Task: estimate the PBE result for Al4AsP3 [P-43m].
Answer: formation energy -0.59 eV per atom

Task: estimate the SCAN result for Y3InP4 [Pm-3m] (remark: doubtful: it includes the strain energy of another functional's geometry).
Answer: formation energy -1.35 eV per atom